Compound & Symmetry & System & Functional & Remark & Result \\
\hline
bare θ-TaN(0001), ending in Ta & - & etch step CH3F(g) → CH3 (on 3 Ta) + F (on 3 Ta) (CH3F breaking its C-F bond), 0.89 nm² cell & r²SCAN+rVV10 & not checked against measurements; its electronic state is in doubt; the surface is metastable, as it has a lower form & adsorption energy of the reactant in the initial state, negative when bound -0.53 eV; reaction energy relative to the separated reactants -4.89 eV \\
rutile GeO$_{2}$ & #136 & substitutional Cd on the Ge site, charge -1, spin 1/2, about D2h symmetry & r²SCAN on HSE06 geometries & - & sum of Cd atomic spin populations 0.18 electrons; sum of Ge atomic spin populations -0.01 electrons; sum of O atomic spin populations 0.83 electrons \\
F on N's site with added H near the interface of Si3N4 on the polar faces of GaN & - & 1.2 Å into the GaN from interface 1, the Ga face, (0001), of GaN against Si3N4 & hybrid DFT (HSE06) & one site in one model; its rebonding leaves an atom further out short of a bond; this method missed its lab check & Fermi contact coupling of 29Si at the atom carrying the most spin, charge state 0 -1143.2 MHz \\
hydroxylated β-Ga2O3(010), with 5.8 terminal OH and 5.8 bridging OH per nm² & - & surface O atom (bonded to 2 Ga, and to Zn of the adsorbate; 1.8 Å below the adsorbate-free surface's top heavy atom; one of 2 alike) beside the adsorbed product of the step O-H* + O-ZnEt* → (O)2Zn* + C2H6 (earlier: ZnEt2 binds at O-H and loses Et as C2H6), coverage 0.73 per nm² & r²SCAN on r²SCAN+rVV10 geometries & the product may have lower forms & ground-state partial charge on O from Bader analysis -1.28 e; Bader charge of O with the core hole (hole charge included) -0.77 e; spread of initial-state O 1s binding-energy shifts over like sites (maximum minus minimum) 0.05 eV \\
hydroxylated wurtzite ZnO(0001), with 5.6 bridging OH per nm² & - & reaction O-H* + BCl3 → O-BCl2* + HCl (first ligand exchange), 1.08 nm² cell & HSE06-D3(BJ)//r²SCAN+rVV10 & not checked against measurements; other bonds change too; the polar slab has an unscreened field & ΔE$_{rxn}$ (separated reactants → separated products) -1.57 eV; E(adsorbed products before desorption) − E(separated reactants) -2.05 eV; gaseous product desorption energy 0.48 eV \\
solid Ru(thd)3 & - & molecular crystal, space group C2/c, 4 formula units per primitive cell, hypothetical packing copied from the Sc analogue, an ordered model of a disordered crystal & rev-vdW-DF2 & this method missed its lab check on differences between like compounds; this functional's sublimation energies depend on the pseudopotentials & electronic sublimation energy (no vibrational corrections) 153.8 kJ/mol; latent heat of sublimation at 298 K, estimated by subtracting 2RT from the static energy 148.8 kJ/mol; E$_{coh}$ (relative to isolated molecules at the in-crystal geometry) 163.4 kJ/mol; single-molecule energy change on optimisation in vacuo from the solid-state geometry -9.6 kJ/mol \\
(CH$_{3}$)$_{3}$CNH$_{2}$* → CH$_{3}$C(CH$_{2}$)(CH$_{3}$)NH$_{2}$* + H* on Mo(110) already carrying 10.7 × 10¹⁴ O adatoms/cm² & - & supercell area of 1.12 nm² & optB88-vdW//rev-vdW-DF2 & the same calculation in rev-vdW-DF2 missed its lab check on clean surfaces' barriers; the layer has a lower arrangement that the search missed; the layer rearranges into a higher form than its reference, and a lower one may exist & transition-state energy relative to the adsorbed reactant 1.15 eV; transition-state destabilisation relative to the clean surface, both energies referenced to the gas (positive = less stable) 0.27 eV \\
bare Ta(110) surface & - & ordered monolayer of the amine C6H7N (R-NH2 → RNH2*, R = phenyl) & BEEF-vdW on rev-vdW-DF2 geometries & this kind of calculation missed its lab check; at one density or more, not every molecule is bonded to the surface; at one density or more, a ring has leant over, and binds through its carbons & coverage Γ of lowest E per molecule (tested at 3.72, 4.35 and 5.21) 4.35 molecules/nm² \\
amorphous mixed oxide of indium, gallium and zinc in the atomic proportions 5:1:6 & - & O atom (bonded to 2 In, 1 Ga and 1 Zn; to 3 In and 1 Zn without the defect; 2.38 Å from the defect) at an O vacancy holding two H (charge +2; as one H on metal and a hydroxyl; the missing O was bonded to 2 In and 1 Ga; nearest metals Ga at 1.8 Å, In at 2.3 Å, In at 2.4 Å, Zn at 3.4 Å and Zn at 3.7 Å) & LAK on r²SCAN geometries & such values missed their lab check; a learned potential made the glass & C_Q(¹⁷O) -2.53 MHz \\
a-In-Ga-O (cation ratio In:Ga = 1:5) & - & O atom (neighbours Ga at 1.86 Å (which has 4 O), Ga at 1.92 Å (5 O), In at 2.12 Å (5 O); 3.59 Å from the defect) at an O vacancy (charge 0; the missing O was bonded to 1 In and 2 Ga; nearest metals Ga at 1.5 Å, In at 1.8 Å, Ga at 2.3 Å, Ga at 3.2 Å and Ga at 3.4 Å), broadened by 1 eV, energy scale aligned to the experimental peak of ZnO & r²SCAN with half a core hole & not checked against measurements; a learned potential made the glass & maximum cross-section σ$_{max}$ of the 1st of 2 O K-edge absorption peaks 1.02 Mb; cross section at the 2nd of 2 maxima in the O K-edge NEXAFS 1.30 Mb \\
bare W(110) & - & C atom (in C5H5; bonded to H and 2 C, and to 2 W of the surface) of the adsorbed product of the step CoCp2 → Co(C5H5)* + C5H5*, coverage 0.88 per nm² & r²SCAN on r²SCAN+rVV10 geometries & the product may have lower forms & ground-state partial charge on C from Bader analysis -0.33 e; Bader charge of C with the core hole (hole charge included) -1.21 e; number of electrons gained by the adsorbate on core-hole formation from Bader analysis, which overestimates the charge transfer 0.86 \\
the reaction CHCN* → CH* + CN* on Al/Ru-terminated RuAl(110) & - & - & rev-vdW-DF2 & this method missed its lab check & transition-state energy relative to the adsorbed reactant 0.49 eV \\
TiN & #225 & ordered alloy with Ir substituting for 1 of 8 Ti atoms, neutral Ti7IrN8 cell of symmetry Fm-3m, in tension along [100], other stresses relaxed & DFT (r2SCAN) & - & strain perpendicular to both the pulling direction and [010] at 1% axial extension -0.3 %; strain perpendicular to both the pulling direction and [010] at 1.75% axial extension -0.5 %; strain perpendicular to both the pulling direction and [010] at 2.5% axial extension -0.8 %; strain perpendicular to both the pulling direction and [010] at 5% axial extension -1.4 %; strain perpendicular to both the pulling direction and [010] at 7.5% axial extension -2.0 %; strain perpendicular to both the pulling direction and [010] at 10% axial extension -2.4 % \\
a free-standing (10-10) film of 6 cation layers cut from wurtzite (P63mc) AlN & - & 3×2 cell, bare, doped with 1 Sc for Al per 92 Å² cell, dopants in the outermost cation layer & PBEsol on r²SCAN+rVV10 geometries & not checked against measurements & solution energy (taking up rock-salt ScN and giving off wurtzite AlN) 0.178 eV per Sc; change in vacuum-level offset upon doping (face nearer the dopants minus far face) -0.55 eV \\
amorphous In-Zn oxide (In:Zn = 1:2) & - & O atom (bonded to 5 Zn; 3.34 Å from the defect) at interstitial H (charge +1; as a hydroxyl; nearest metals Zn at 2.3 Å, Zn at 2.4 Å, In at 2.5 Å, Zn at 2.5 Å and Zn at 2.6 Å) & HSE06 on r²SCAN geometries & such values missed their lab check; a learned potential made the glass & C_Q(¹⁷O) 2.51 MHz \\
HCO on Ru(0001) with 1.3 cod nm⁻² preadsorbed & - & 1.59 nm² cell, cod: 1,5-cyclooctadiene & optB88-vdW//rev-vdW-DF2 & the same calculation in rev-vdW-DF2 missed its lab check on clean surfaces; an adsorbed state may be short-lived; the clean surface's cell may differ in width & coverage-induced change in adsorption energy from the clean surface (positive if weaker) -0.04 eV \\
amorphous Ga-Zn oxide (Ga:Zn = 1:5) & - & O atom (bonded to 4 Zn; 3.15 Å from the defect) at an O vacancy (charge 0; the missing O was bonded to 5 Zn; nearest metals Zn at 1.9 Å, Zn at 2.0 Å, Zn at 2.1 Å, Zn at 2.4 Å and Zn at 2.6 Å) & DFT (r2SCAN) & such values missed their lab check; a learned potential made the glass & C_Q(¹⁷O) -1.13 MHz; quadrupolar asymmetry 0.75 \\
beta-Si3N4 & P63/m & Hf on Si's site next to a vacancy of N, on the N site with 3 Si neighbours at a mean 1.73 Å, net spin 1 μB at charge +2 and 0 μB at charge +1 & HISS & one charge is never the lowest (negative U); one vibration describes it poorly; such values missed their lab check & S$_{HR}$ in charge state +2, from the geometry of charge state +1 52; ħω_eff, charge state q = +2, along the +2/+1 configuration coordinate 25 meV; S$_{HR}$ in charge state +1, from the geometry of charge state +2 45; ħω_eff, charge state q = +1, along the +2/+1 configuration coordinate 35 meV; PL band width W(0 K) for electron capture by the +2 state 0.49 eV \\
a-In-Ga-O (cation ratio In:Ga = 3:1) & - & O vacancy holding one H (charge 0; with one electron trapped on metals) & LAK on r²SCAN geometries & not checked against measurements; a learned potential made the glass; such forms are almost never the stable ones; some sites may ionize in a larger cell & standard deviation of the full EPR spectrum due to In, Ga and H hyperfine coupling, averaged over 6 sites 337.9 mT; lowest root-mean-square width of the overall ESR hyperfine envelope from In, Ga and H nuclei among 6 sites 64.5 mT; maximum standard deviation of the full EPR spectrum due to In, Ga and H hyperfine coupling among 6 sites 721.4 mT; 1σ scatter over 6 sites in the square root of the second central moment of the full ESR spectrum from In, Ga and H hyperfine splittings 243.8 mT \\
orthorhombic Si$_{2}$N$_{2}$O & #36 & C–N complex (C$_{N}$–N$_{O}$), charge +1, spin 1/2, about C1 symmetry, nucleus: Si with 4 N at 1.69 to 1.87 Å, 1.87 Å from the atom with the most spin & hybrid DFT (HSE06) & the isotropic part lacks core polarization & smallest-magnitude principal value of the ²⁹Si hyperfine tensor 13.4 MHz; ²⁹Si A-tensor principal component of second-largest magnitude 14.7 MHz; ²⁹Si HF tensor principal value A$_{ii}$ (largest in magnitude) 16.0 MHz \\
the reaction Rh(acac)(cod)* → Rh(cod)* + acac* on Rh(211) & - & acac: acetylacetonate, cod: 1,5-cyclooctadiene & r²SCAN+rVV10//rev-vdW-DF2 & the same calculation in rev-vdW-DF2 missed its lab check; the barrier may be too low, as DFT didn't follow the whole path; the slab's lower magnetic state isn't used & transition-state energy relative to the adsorbed reactant 0.29 eV; saddle-point energy with respect to the gaseous reactant -3.96 eV \\
monoclinic ZrO$_{2}$ & - & substitutional N on the O site, 3-fold Zr-coordinated O site, mean distance 2.09 Å, total magnetic moment 0 μB for q = +3 and 1 μB for q = +2, metastable configuration for q = +2 & DFT (r2SCAN) & one charge is never the lowest (negative U); the spin is unsure; this method missed its lab check & charge-state transition level (3+/2+) referenced to the VBM 0.82 eV; charge-state transition level (3+/2+) under the CBM 3.33 eV \\
W replacing Co at the Σ = 5 (310)[001] symmetrical tilt grain boundary in C1 (fluorite) CoSi$_{2}$ & - & segregant areal density 1.12 nm^-2 & LAK + Landauer transport & the same calculation in r2SCAN missed its lab check on pure metals' clean boundaries; a lower structure may exist; a lower, rearranged form isn't counted; may not be converged & solute contribution to the specific grain boundary resistance 0.42 fΩ m²; RA 2.89 fΩ m²; average reflection probability R 69.5 %; areal Landauer conductance 0.2400 ×10¹⁵ S/m² \\
decomposition of surface-bound NH$_{2}$NH to surface-bound NH$_{2}$N and hydrogen adatom on Pt(111) & - & - & RPBE//rev-vdW-DF2 & not checked against measurements & reaction energy E$_{rxn}$, non-interacting separate adsorbates 0.04 eV \\
reaction AlH3(N(CH3)3)* → AlH2(N(CH3)3)* + H* on Al-terminated Al3Ti(110) precovered with 6.4 I per nm² & - & supercell area of 1.4 nm² & harmonic transition-state theory on rev-vdW-DF2 & this method missed its lab check on clean surfaces' barriers; the layer has a lower arrangement that the search missed; any barrier to entering the layer is left out; may be too fast, as any rise to the separated fragments isn't counted & log10 of the reactive uptake coefficient at 300 °C, excluding site blocking by the layer 0.0 \\
the gas-phase dissociative electron attachment e⁻ + SiBr(NMe2)2 → SiBr(NMe2) + NMe2⁻ & - & - & CCSD(T)//ωB97X-D3(BJ) & not checked against measurements & 0 K thermochemical threshold energy 1.46 eV \\
hexagonal HfB$_{2}$ & #191 & vacancy-mediated migration of Nb, on the Hf sublattice, in a pair with one Hf vacancy & DFT (r2SCAN) & this method missed its lab check; may not be converged with the cell's size & activation energy of diffusion at a fixed vacancy concentration 6.74 eV \\
bare beta-Mo$_{2}$N(001) & - & etch step CF4(g) → CF3 (on 3 Mo) + F (on 1 Mo) (CF4 breaking its C-F bond), 1.44 nm² supercell & r²SCAN+rVV10 & its electronic state is in doubt; r2SCAN+rVV10's magnetism here may be an artefact; the surface is metastable, as it has a lower form & ZPVE correction to the activation barrier from the adsorbed state -0.08 eV; ZPE correction to the transition-state energy (vs. separated reactants) -0.06 eV \\
Pt_Zr substitutional defect in amorphous Zr$_{41}$Si$_{11}$N$_{48}$ & - & mean of the per-site values & DFT (r2SCAN) & not checked against measurements; a learned potential made the glass; some hops differ from the host atom's; only 1 site gave a value; sites were chosen for an easy hop of the host's atom & binding energy to a neighboring Zr vacancy (positive = attractive) -1.03 eV; difference in vacancy-mediated diffusion activation energy from Zr self-diffusion, taken as barrier difference less vacancy binding energy -0.80 eV \\
Mo segregated to a substitutional site at the Σ5 (210)[001] STGB in fcc Cu & - & coverage of 1 Mo per 0.14 nm² of grain boundary, strained in tension perpendicular to the boundary at 0 K without Poisson contraction, 30-site bicrystal supercell with a smallest lateral dimension of 3.6 Å and boundaries separated by 12 Å & DFT (r2SCAN) & - & average transverse stress at the maximum normal stress, tensile positive 14.8 GPa; boundary-plane shear stress at maximum normal stress 0.0 GPa \\
insertion TaF$_{5}$(g) + SiHCl(g) → Ta(SiHClF)F$_{4}$(g) & - & - & PW6B95-D3(BJ)//ωB97X-D3(BJ) & the same calculation in ωB97M-V missed its lab check on transition metals' reaction enthalpies & molar reaction enthalpy Δ$_{r}$H at T = 298 K -146.0 kJ/mol \\
oxidation of the Ge–Si bond in GeH$_{3}$-SiH$_{3}$ (a cluster model of SiGe) by aqueous H$_{2}$O$_{2}$ in the presence of F⁻ & - & 3 additional explicit water molecules, 1 M preassociated etchant, stepwise oxidation & LC-ωPBE-D3(BJ)/SMD//B3LYP-D4 & this method missed its lab check & G(reactant complex) − G(separated reactants) at 25 °C 23.1 kJ/mol; relative Gibbs energy of TS1 (Si-F formation, 25 °C, separated reactants taken as zero) 55.5 kJ/mol; free energy of INT1 (bond still intact) relative to isolated reactants at 25 °C 50.6 kJ/mol; G(INT2) − G(separated reactants) at 25 °C (bond cleaved, no new bond in its place) 76.4 kJ/mol; I3 Gibbs energy relative to the reactant asymptote, bond broken with nothing substituted in its place, 25 °C 73.6 kJ/mol; Gibbs energy of the fourth transition state relative to the separated reactants (Ge-O forms and O-O breaks, 25 °C) 135.8 kJ/mol \\